First-principles data

Formula & Space group & Method & Distance to the next valence band [eV] \\
\hline
C17H11Cl2N3O & P-1 & r2SCAN+rVV10 & 0.02 \\
yttrium oxyorthogermanate & C2/c & r2SCAN & 0.10 \\
VFeCoBe & F-43m & r2SCAN & 0.00 \\
TlZnGaO4 & R3m & r2SCAN & 0.00 \\
Ca3SbN & P63/mmc & r2SCAN & 0.39 \\
CsTl2BiBr6 & R3 & r2SCAN+rVV10 & 0.24 \\
Rb2LiLaCl6 & Fm-3m & r2SCAN+rVV10 & 0.00 \\
C10H16N6O4S & P-1 & r2SCAN+rVV10 & 0.46 \\